DFT results

r2SCANh gives Sn7GeO16 [C2, monoclinic] a formation energy of -1.82 eV/atom.
r2SCAN predicts that SnVO2 [R-3m, rhombohedral] has a formation energy of -1.88 eV/atom.
r2SCAN gives Ca3Pd2Zn3 [Cmcm, orthorhombic] a formation energy of -0.54 eV/atom.
r2SCAN+rVV10 predicts that PbSc2S4 [Pnma, orthorhombic] has a formation energy of -1.79 eV/atom.